transition-state theory on HSE06-D3(BJ)//r²SCAN+rVV10 run on a-HfO2 slab with 6.7 surface OH per nm², H2O adsorbed on a full inhibitor layer of iodoethane (bound by EtI → C2H5* + I*; 1.7 per nm²), at a gas pressure of 10 Pa, in a 1.19 nm² simulation cell (remark: r2SCAN+rVV10 missed its lab check on layers' densities and losses; one patch of a glass that a learned potential made) finished: log10 of the equilibrium fractional coverage by the intact molecule, ignoring reactions (250 °C) = -5.5
optB88-vdW//r²SCAN+rVV10 run on bare TiN(100), reaction [C6H6N]* + Ru(chd)(CO)3 → [C6H6N]Ru(chd)(CO)2* + CO (Ru(chd)(CO)3 = tricarbonyl(1,3-cyclohexadiene)ruthenium) at a full inhibitor layer of aniline (bound by aniline → C6H6N* + ½ H2; 4.5 per nm²), 1.78 nm² cell (remark: not checked against measurements; from a constrained structure, not a true saddle) finished: transition-state energy (relative to the separated reactants) = 4.24 eV, activation barrier (from the adsorbed state) = 4.86 eV
transition-state theory on ωB97M-V//r²SCAN+rVV10 run on amorphous SiO2 with 4.1 OH per nm², reaction O-H* + Mn(iPr-amd)2 → O-Mn(iPr-amd)* + HiPr-amd (Mn(iPr-amd)2 = bis(N,N'-diisopropylacetamidinato)manganese), 1.45 nm² cell, gas at 10 Pa (remark: not checked against measurements; an upper limit; one patch of a glass that a learned potential made; the slab has a lower form) finished: Arrhenius activation energy of desorption of the gaseous product (250 °C) = 1.79 eV, log10 of the rate constant of desorption of the gaseous product in s⁻¹ (250 °C) = 2.6